Computed values

PET-MAD-S 1.6 (machine-learned potential) gives Mg3HgZn2S6 (P1) (Cm order with 40% unlike pairs) an energy relative to the Cm ordering with 33% unlike pairs of 1.588 meV/atom.